Computed values

rhombohedral Li2Nb2O3S3 in #146 / PBEsol / formation enthalpy -1.7 eV/atom
orthorhombic K2PtF4 in #69 / LDA (remark: doubtful: it relaxed to a cell whose proportions differ from the given one's by over 8%) / formation enthalpy -2.2 eV/atom
tetragonal Pb3SnSTe3 in #123 / r2SCAN (remark: doubtful: it includes the strain energy of another functional's geometry) / formation enthalpy -0.5 eV/atom
trigonal ordered Ga0.5Al0.5N in #156 / PBE (remark: doubtful: it includes the strain energy of another functional's geometry) / formation enthalpy -1.0 eV/atom
hexagonal AgLi2CuS2 in #187 / PET-OMAD-S (machine-learned potential) / formation enthalpy -0.6 eV/atom
cubic Cd3Bi2 in #224 / PBE (remark: doubtful: it includes the strain energy of another functional's geometry) / formation enthalpy 0.2 eV/atom
orthorhombic Re2Ag in #69 / LAK (remark: doubtful: it includes the strain energy of another functional's geometry) / formation enthalpy 0.5 eV/atom
orthorhombic Mg3SnO4 in #65 / PBE+D3(BJ) / formation enthalpy -2.2 eV/atom
hexagonal zinc telluride in #186 / PBE+D3(BJ) / formation enthalpy -0.4 eV/atom; vs experiment: ZnTe (zincblende, F-43m): formation enthalpy = -119.2 kJ/mol (298 K)
trigonal TiMo2AlCo8 in #156 / PBEsol / formation enthalpy -0.1 eV/atom
LaCuPCl in R3m / WC (remark: doubtful: it includes the strain energy of another functional's geometry) / formation enthalpy -0.8 eV/atom
WSe3 in P-421m / PBE+D3(BJ) / formation enthalpy 0.1 eV/atom